Calculations on 1T-SnSe2 [P-3m1, no. 164] (at 3 GPa) with r2SCAN+D3(BJ) yield a theoretical band-gap energy of 0.60 eV. Experimentally, SnSe2 (P-3m1) at ambient pressure has a band gap of 1.0 eV. With PBE, we obtain for WTa2CN2 [Amm2, no. 38] (+2.4% biaxial strain in the (100) plane, other dimensions held) a theoretical band-gap energy of 0.00 eV. Calculations on WSi3O8 [C2, no. 5] (-1% uniaxial strain along [001]) with HSE06@PBE yield a theoretical band-gap energy of 2.67 eV. Calculations on NaAuF4 [I4/mcm] (+1% biaxial strain in the (110) plane) with PBE0@PBE yield a theoretical band-gap energy of 4.88 eV. With HSE06, we obtain for cinnabar HgTe [P3121] a theoretical band-gap energy of 0.72 eV. Experiment gives HgTe (F-43m) a band gap of 0.0 eV (300 K). With PBEsol, we obtain for β-MoGe2 (+0.5% biaxial strain in the (001) plane) a theoretical band-gap energy of 0.00 eV. As measured, unstrained MoGe2 (phase not stated) has a band gap of 0 eV (metallic, no gap). Calculations on Ga2InP3 [Cmc2_1, no. 36] (+2% uniaxial strain along [100]) with HSE06@PBE yield a theoretical band-gap energy of 1.73 eV. With PBE, we obtain for HfGe2SiO8 [Pmm2] (on the lattice of HfGe2TiO8) a theoretical band-gap energy of 1.73 eV.